First-principles data

A (12$\bar{3}$2) slab of tin germanide (SnGe$_6$) [R$\bar{3}$] was studied in r2SCAN+rVV10, where its E$_{surf}$ equals 1.16 J m⁻².

the double perovskite Sr$_2$ZnWO$_6$ (10$\bar{1}$) surface [P2$_1$/c] was studied in DFT (r2SCAN) (remark: perhaps lowered by a distortion), where its E$_{surf}$ equals 1.07 J m⁻².

The (001) surface of RbLi2Au4 [P4/mmm] was studied in DFT (r2SCAN), where its E$_{surf}$ equals 0.32 J m⁻².

the intermetallic Fe$_5$Co$_3$ (110) surface [Im$\bar{3}$m] was studied in DFT (r2SCAN), where its E$_{surf}$ equals 2.71 J m⁻².

Within r2SCAN+rVV10, a (210) slab of thallium zinc chloride (Tl$_2$ZnCl$_4$) [Pnma] is found to have an E$_{surf}$ of 0.23 J m⁻².

Within DFT (r2SCAN), the intermetallic Sc$_2$Rh$_3$Ga$_9$ (31$\bar{4}$) surface [C2/c] is found to have an E$_{surf}$ of 1.52 J m⁻².

The (210) surface of Ru3OsGeSi3 [P21] was studied in DFT (r2SCAN) (remark: may be polar), where its E$_{surf}$ equals 2.22 J m⁻².

Within DFT (r2SCAN), a (0001) slab of tungsten iridium nitride (W$_2$IrN) [P$\bar{6}$m2] is found to have an E$_{surf}$ of 2.33 J m⁻².

The (130) surface of InAl4N5 [I-4] was studied in DFT (r2SCAN), where its E$_{surf}$ equals 2.83 J m⁻².

the Heusler Co$_2$MnGe (110) surface was studied in DFT (r2SCAN), where its E$_{surf}$ equals 2.06 J m⁻².

Within DFT (r2SCAN), a (211) slab of strontium palladium silicide (Sr$_2$Pd$_6$Si) [Fm$\bar{3}$m] (remark: perhaps lowered by a distortion) is found to have an E$_{surf}$ of 1.23 J m⁻².

Within DFT (r2SCAN), the (102) surface of NiCu2N [P4/mmm] is found to have an E$_{surf}$ of 0.57 J m⁻².